According to B3LYP-D4/C-PCM with no outer waters, aqueous [Hf(C4H5NO4)(OH)2(H2O)3] (dodecahedral, singlet, ligand bound by 1 amine N and 2 carboxyl O; ligand, in any protonation state: iminodiacetate) has a maximum harmonic vibrational wavenumber of 3835 cm-1. According to B3LYP-D4/C-PCM with no outer waters, [ZnI2(H2O)2] in aqueous solution (four-coordinate tetrahedral, total spin 0) has a maximum harmonic vibrational wavenumber of 3805 cm-1. At the B3LYP-D4/C-PCM with no outer waters level, the aqueous [Cd(C2H7NO)2(H2O)2]²⁺ ion (distorted octahedral, singlet, ligand bound by 2 alcohol OH and 2 amine N, protonated at coordinated alcohol O ×2; ligand, in any protonation state: ethanolamine) shows a maximum harmonic vibrational wavenumber of 3830 cm-1. According to B3LYP-D4/C-PCM with no outer waters, aqueous [Bi(C2H7O7P2)(H2O)7]²⁺ (dodecahedral, singlet, ligand bound by 1 phosphoryl O, protonated at alcohol O and phosphoryl O ×3; ligand, in any protonation state: 1-hydroxyethane-1,1-diphosphonate) has a maximum harmonic vibrational wavenumber of 3826 cm-1.